DFT results

## K2Cu2GeS4 (P2/c, no. 13)
r2SCAN results
principal EFG component Vzz at the Cu site: 4.14 ×10²¹ V/m²
EFG asymmetry parameter η at the Cu site: 0.69
absolute value of eQV_zz/h at the copper nucleus: 22.0 MHz
highest ν_NQR(Cu): 11.8 MHz
principal EFG component Vzz at the Ge site: 1.11 ×10²¹ V/m²
EFG asymmetry parameter η at the Ge site: 0.94

## Y3Cu4In7 (C2/m, no. 12)
r2SCAN results
free-carrier plasma frequency: 3.42 eV
Fermi-surface rms average of vF: 5.59 ×10⁵ m/s
resistivity–mean free path product (ρλ): 25.4 ×10⁻¹⁶ Ω m²
lowest free-carrier plasma energy: 2.97 eV
maximum Drude plasma frequency: 4.00 eV
figure of merit ρλ along the optimal transport axis: 19.2 ×10⁻¹⁶ Ω m²

## NpTa2N5 (Cmcm, no. 63)
r2SCAN results
spacing between the uppermost valence band and the next one of like spin: 0.03 eV

## ScCoGa5 (P4/mmm, no. 123)
r2SCAN results
dip position in the reflection spectrum: 620 nm
reflectance at the dip minimum: 51 %

## Ca2Pt4CuAl3 (P-4m2, no. 115)
r2SCAN results
electronic density of states at the Fermi level N(EF): 0.36 per eV per atom

## YAgAu2Zn2 (P-3m1, no. 164)
r2SCAN results
reflectance at 450 nm: 53 %
reflectance at 550 nm: 68 %
reflectance at 633 nm: 69 %
reflectance at 650 nm: 70 %

## HfNbMn2 (P4/mmm)
r2SCAN results
density of states at the Fermi energy including spin-orbit interaction: 0.52 per eV per atom
cohesion energy calculated with SO coupling: 4.73 eV atom⁻¹

## AgMnF6 (P-1)
r2SCAN+U results
principal EFG component Vzz at the Ag site: -23.8 ×10²¹ V/m²
EFG asymmetry parameter η at the Ag site: 0.13
principal EFG component Vzz at the Mn site: -5.68 ×10²¹ V/m²
EFG asymmetry parameter η at the Mn site: 0.05
absolute value of eQV_zz/h at the manganese nucleus: 45.4 MHz
highest ν_NQR(Mn): 13.6 MHz

## Tm2Te3 (thulium(III) telluride) (Fddd, no. 70)
r2SCAN+rVV10 results
ΔHf: -1.64 eV atom⁻¹

## Ni5GaTe2 (I4/mmm, no. 139)
r2SCAN+rVV10 results
average Ni Bader charge: -0.08 e
average Ga Bader charge: 0.44 e
average Te Bader charge: -0.03 e

## Ra2VBr6 (P2_1/c, no. 14)
r2SCAN+U+rVV10 results
spacing between the uppermost valence band and the next one of like spin: 0.00 eV

## RhIrPt2 (P4mm)
r2SCAN results
mean ε2 over 800–2500 nm (interband only, no Drude term): 94